Computed values

1. BiCuO2 [#166]: DFT (PBEsol) electron effective mass 0.39 electron masses
2. C6H16Al2Cl4N2 [#2], at 1.5 GPa: TASK electron effective mass 0.89 electron masses
3. Bi2O9Si3 [#176], +2.4% uniaxial strain along [1-100]: DFT (PBEsol) electron effective mass 0.86 electron masses
4. Al2LaLuO6 [#123], at 6 GPa: DFT (PBEsol) electron effective mass 0.47 electron masses
5. As2Ga5P3 [#5], -1% biaxial strain in the (010) plane: DFT (PBEsol) (remark: doubtful) electron effective mass 0.30 electron masses
6. Br2CsNa [#129], on the lattice of CsAgBr2: mTASK electron effective mass 0.61 electron masses
7. F8TaTl [#38]: r2SCAN meta-GGA electron effective mass 0.47 electron masses
8. Al4As3Sb [#160], +2% uniaxial strain along [0001], other dimensions held: N12 (remark: doubtful) electron effective mass 0.33 electron masses
9. Ba4SSe3 [#166]: DFT-LDA electron effective mass 0.41 electron masses
10. 51R-silicon carbide [#160], +2.4% uniaxial strain along [0001]: GFN1-xTB (tight binding) electron effective mass 0.60 electron masses; vs experimental value: unstrained SiC (alpha, wurtzite, P63mc): electron mass = 0.6 m_e (300 K)
11. Cd7STe6 [#119]: DFT (PBEsol) electron effective mass 0.06 electron masses
12. Al3Ga2P5 [#160], +3.6% uniaxial strain along [11-20]: r2SCAN meta-GGA electron effective mass 0.36 electron masses
13. BiCsKLaS4 [#10], on the lattice of CsKLaBiSe4: DFT (PBEsol) electron effective mass 0.36 electron masses
14. Ag2BaMgO8P2 [#147]: DFT (PBEsol) electron effective mass 0.42 electron masses
15. As3B7Sb4 [#146], -3.6% biaxial strain in the (0001) plane, other dimensions held: DFT (PBEsol) electron effective mass 0.34 electron masses
16. Cl6LuNa3 [#148]: TASK (remark: doubtful) electron effective mass 5.85 electron masses